According to r2SCAN+rVV10, La4BiSb2P (P2/m, monoclinic) has an absorptive part of the interband relative permittivity at 0.5 eV of 7.6, an absorptive part of the interband relative permittivity at 0.75 eV of 12, an absorptive part of the interband relative permittivity at 1 eV of 11, an absorptive part of the interband relative permittivity at 1.25 eV of 11, an absorptive part of the interband relative permittivity at 1.5 eV of 11 and an absorptive part of the interband relative permittivity at 2 eV of 8.1.

According to r2SCAN+rVV10, NaCuIn2Te4 (I-4, tetragonal) has an occupied Te 5s band center relative to the valence band maximum of -10.96 eV, a tellurium 5p occupation number per atom of 4.6 and an occupied Te 5p band center relative to the valence band maximum of -2.35 eV.

At the DFT (r2SCAN) level, Ta6Mo (I4/mmm, tetragonal) shows an unscreened Drude ħω_p of 7.48 eV, a minimum unscreened ħω_p over polarizations of 6.39 eV, a position of the lowest plasmon resonance of 22.50 eV, a plasmonic quality factor −ε_1/ε_2 at 633 nm of 0.06, a solar-weighted absorptance of an optically thick sample of 34 % and a luminous transmittance of a 10 nm thick film of 31 %.

According to DFT (r2SCAN), ThRu2SiC (Cmcm, orthorhombic) has an absorptive part of the interband relative permittivity at 3 eV of 17 and an absorptive part of the interband relative permittivity at 5 eV of 8.2.

At the DFT (r2SCAN) level, Ni2Ir (C2/m, monoclinic) shows a compression modulus of 246 GPa.

At the DFT (r2SCAN) level, Sr2GaSn (P21/m) shows an average volume of strontium atoms by Bader partitioning of 22.9 Å³, an average volume of gallium atoms by Bader partitioning of 39.0 Å³ and an average volume of tin atoms by Bader partitioning of 47.2 Å³.

According to DFT (r2SCAN), Ti6MnFe5 (Cmmm, orthorhombic) has an absorption cross section per particle volume (C_abs/V) for a small sphere immersed in water, 400 to 700 nm of 6.5 μm²/μm³ and an absorption cross section per particle volume (C_abs/V) for a small sphere immersed in water, 700 to 1350 nm of 2.2 μm²/μm³.

At the hybrid DFT (HSE06) level, PbTe3 (P4/nmm, tetragonal) shows a theoretical band gap E_g of 0.00 eV.

At the DFT (r2SCAN) level, MgAuAs (F-43m, cubic) shows an orbital-resolved DOS at E_F for Au 5d (eV⁻¹ per Au atom) of 0.029, an orbital-resolved DOS at E_F for As 4s (eV⁻¹ per As atom) of 0.024 and an orbital-resolved DOS at E_F for As 4p (eV⁻¹ per As atom) of 0.16.

At the DFT (r2SCAN) level, Fe3Ge2 (P-6m2) shows a real permittivity ε′ at 633 nm of -0.85 and an imaginary dielectric function ε_2(633 nm) of 24.

At the r2SCAN + SOC level, Tl2Pb2US6 (C2/m, monoclinic) shows a SOC-induced valence-band spin splitting of 0.00 meV, a spin-splitting parameter α of the valence band of 0.00 eV Å, an energy separation of the spin-split conduction bands of 0.00 meV and a linear spin-splitting coefficient of the conduction band of 0.00 eV Å.

According to DFT (r2SCAN), ScPtGaSi (Cmc2_1, orthorhombic) has a reflectance (λ = 450 nm) of 51 %, a reflectance (λ = 550 nm) of 52 %, a reflectance (λ = 633 nm) of 53 % and a reflectance (λ = 650 nm) of 53 %.

According to DFT (r2SCAN), TaNb4Sn (C2/m) has a bare plasma frequency ω_pl of 3.91 eV, a Fermi-surface rms average of v_F of 3.25 ×10⁵ m/s, a bulk resistivity × electron mean free path of 11.5 ×10⁻¹⁶ Ω m², a smallest intraband plasma frequency of 2.95 eV, a largest intraband plasma frequency of 4.60 eV and a ρλ product along the best axis of 8.22 ×10⁻¹⁶ Ω m².

At the r2SCAN+U level, AgZnCo2F8 (Cmmm, orthorhombic) shows an electron effective mass along the c axis of 7.7 m0, an electron effective mass along [010] of 25 m0 and a m_e* along a of 48 m0.

According to r2SCAN+rVV10, Na2NpO2Br4 (C2/m) has an energy above the hull (EAH) of 83 meV atom⁻¹, a cohesive energy E_c of 4.04 eV atom⁻¹, a calculated density of 4.60 g/cm3 and a formation enthalpy with spin-orbit coupling of -1.959 eV atom⁻¹.

At the DFT (r2SCAN) level, Ca2Cu3O5 (Cmmm) shows a K/μ of 2.29, a longitudinal elastic wave velocity (v_l) of 6.39 km/s, a S-wave velocity V_S of 3.36 km/s, an average sound velocity of 3.76 km/s, a T_D of 492 K and a theoretical minimum κ_L of 1.4 W m-1 K-1.